Computed values

LaLuCr2CSi2 (space group Cmcm) by DFT (r2SCAN) -> DOS within ~0.4 eV of E$_{F}$ 0.683 states/eV per atom, alloy formation enthalpy from the I4/mmm parent compounds La$_{2}$Cr$_{2}$CSi$_{2}$ and Lu$_{2}$Cr$_{2}$CSi$_{2}$ 29.81 meV atom⁻¹
Mn3Si (space group Fm-3m) by DFT (r2SCAN) (remark: doubtful: the run may have ended in a false, metastable or unconverged electronic or spin state) -> DOS within ~0.4 eV of E$_{F}$ 0.603 states/eV per atom, degree of spin polarisation around E$_{F}$ -42.71 %, maximum spin magnetic moment on a single atom 1.652 Bohr magnetons [lab value: ordered moment 0.19 μB (DO3, for Mn, A,C site)]
6R-TaSe$_{2}$, As replacing Ta (site 2 of 2), on 1 of 8 sublattice sites by mBEEF -> DOS within ~0.4 eV of E$_{F}$ 0.350 states/eV per atom
Zn2In3 (space group P63/mmc), Al substituting for In (10-fold site), 1 in 18 by hybrid DFT (HSE06) -> DOS within ~0.4 eV of E$_{F}$ 0.333 states/eV per atom